First-principles data

crystal	symmetry	functional	result
Mg2HfZrCu4	P4/mmm	GGA-PBEsol	density of states within about 0.2 eV of the Fermi energy 0.445 states/eV per atom; G_VRH 54.44 GPa; Young's modulus (Voigt–Reuss–Hill average) 140.9 GPa; single-crystal elastic constant C11 200.3 GPa; single-crystal elastic constant C12 51.80 GPa; single-crystal elastic constant C13 89.70 GPa
CuSiAsSe	R3m	GGA-PBEsol	heat of formation -0.2 eV atom⁻¹